Computed values

Formula; Space group; System; Method; Softest optical mode frequency at q = 0 (negative if unstable) [cm-1]
Pb2CdI6; P-31m; at 6 GPa; rVV10; 10.34
Ir₃CoSb₄Te₄; R3, No. 146; +1.2% biaxial strain parallel to (0001); DFT (r2SCAN); 91.69
MgPb₂S₃; P-3m1, No. 164; -; rev-vdW-DF2; 51.11
SiHF3; Cmc21; at 4.5 GPa; HSE06+D3; 72.68